Calculated properties

According to DFT (PBE), Ca₂Pd₈As [P4/mmm, tetragonal] (compare: mixture) has a bandgap (GGA-PBE) of 0.00 eV.